Calculated properties

At the HSE level, NaGaGeSeS3 in P1 shows a theoretical lowest direct band-gap energy E_dir of 3.639 eV.

According to r²SCAN, the Au-Mg-Zn compound AuMg3Zn2 in Amm2, No. 38 has an electronic density of states near the Fermi level (within about 0.2 eV) of 0.221 states/eV per atom.

According to GGA-PBEsol, the barium indium oxide Ba3In4O9 in R3, No. 146 has a volume of 15.3 Å3/atom.

At the optB88-vdW level, the titanium iridium bismuth antimonide Ti2Ir2BiSb in P-4m2, No. 115 (with the lattice vectors of Hf2Ir2BiSb) shows a lowest optical phonon frequency at Γ (imaginary shown as negative) of 48.14 cm-1.